[PBE+D3(BJ)] Sr2Al3InS8 (Pm): m_e* = 1.28 mₑ
[BLYP] WMoTe4 (Cm) (remark: doubtful): m_e* = 0.48 mₑ
[DFT-LDA] 2H-plumbous iodide (No. 164): m_e* = 0.28 mₑ
[DFT (PBE)] BaCaCu4O4 (I-4m2): m_e* = 0.66 mₑ
[PBE+D3(BJ)] tetragonal Ba3Cl4F4Sr (No. 107): m_e* = 0.60 mₑ
[DFT (PBEsol)] orthorhombic Ca2CdI2MgN2 (No. 35): m_e* = 0.27 mₑ
[rev-vdW-DF2] 2H-MoTe2 (P63/mmc), sheet, 3 layers: m_e* = 0.52 mₑ
[PBE+D3(BJ)] monoclinic Bi2Sb2SeTe5 (No. 6) (remark: doubtful: the gap is so narrow that the bands may be inverted): m_e* = 0.12 mₑ
[r2SCAN+rVV10] rhombohedral HfO3Sn (No. 148), freestanding sheet, 2L: m_e* = 0.87 mₑ
[DFT (PBE)] InGaTe5 (I-4) (remark: doubtful): m_e* = 0.18 mₑ
[r2SCAN meta-GGA] orthorhombic AlInN4Sc2 (No. 47): m_e* = 0.33 mₑ
[PBE+D3(BJ)] 3R-MoSe2 (R3m), sheet, 2 layers: m_e* = 0.68 mₑ
[DFT (PBEsol)] 1T-hafnium(IV) selenide (No. 164), freestanding sheet, 2L: m_e* = 0.31 mₑ
[PBE+D3(BJ)] monoclinic Bi2Br3I3 (No. 8): m_e* = 0.45 mₑ
[DFT-LDA] rhombohedral ClINiO8 (No. 146), freestanding sheet, 2L (remark: doubtful): m_e* = 4.95 mₑ
[AM05] Tl2ZnI2Cl2 (P21): m_e* = 0.63 mₑ
[SCAN] rhombohedral Ag2O24P6TeTi3 (No. 146) (remark: doubtful): m_e* = 4.68 mₑ
[DFT (PBEsol)] MoSe3TeW, freestanding sheet: m_e* = 0.86 mₑ
[r2SCAN meta-GGA] Hf2SnGeO8 (Immm): m_e* = 0.34 mₑ
[DFT (PBEsol)] Sc4MgZnS8 (F-43m): m_e* = 0.35 mₑ
[PBEsol+D3(BJ)+U] rhombohedral Be3STe3Zn (No. 160): m_e* = 0.35 mₑ
[DFT-LDA] monoclinic sodium tetrachlorobismuthate (No. 12) (remark: doubtful): m_e* = 0.82 mₑ
[r2SCAN+D3(BJ)] monoclinic MoS2Se2W (No. 8), freestanding sheet, 3L: m_e* = 0.42 mₑ
[DFT (PBE)] monoclinic HgMg5SSe3Te2 (No. 8): m_e* = 0.17 mₑ